DFT results

1. ZnMnTeSe (R3m, no. 160), at T = 300 K: r2SCAN+rVV10 phonon frequency below which 50% of the heat is carried for a grain size of 100 nm 50 cm-1, phonon frequency below which 90% of the heat is carried for a grain size of 100 nm 103 cm-1
2. AgAsS2 (R-3), at 300 K: r2SCAN phonon frequency below which 50% of the heat is carried for a grain size of 100 nm 22 cm-1, phonon frequency below which 90% of the heat is carried for a grain size of 100 nm 53 cm-1
3. WMoTeSeS₂ (P3m1, no. 156), at T = 300 K: r2SCAN+rVV10 phonon frequency below which 50% of the heat is carried for a grain size of 100 nm 99 cm-1, phonon frequency below which 90% of the heat is carried for a grain size of 100 nm 153 cm-1
4. alpha-thorium silicate, at T = 600 K: r2SCAN phonon frequency below which 50% of the heat is carried for a grain size of 100 nm 73 cm-1, phonon frequency below which 90% of the heat is carried for a grain size of 100 nm 335 cm-1